Simulation summary

compound	case	theory	remark	result
TiO$_2$ (rutile)	epitaxial (001) film, misfit strain 0%, I212121 symmetry, a ≤ b in the ideal rutile setting	PBEsol	the same calculation in r2SCAN+rVV10 missed its lab check; its symmetry isn't settled; r2SCAN+rVV10 missed a lab check of how strain shifts anatase's soft mode; undoped rutile TiO2 comes out much too soft	a-axis soft-mode contribution normalized to the a-axis ionic dielectric constant 0.93; soft-mode share of the b-axis lattice permittivity 0.93
rock-salt MgO with 2 Be for Mg in 16 formula units	one quasi-random cell, (001) film clamped to the lattice of VN, space group P1, pseudocubic axes a ≤ b	LDA	the same calculation in r2SCAN+rVV10 missed its lab check; r2SCAN+rVV10 missed a lab check of how strain shifts anatase's soft mode	a-axis soft-mode contribution normalized to the a-axis ionic dielectric constant 0.08; soft-mode fraction of the ionic dielectric constant along c 0.10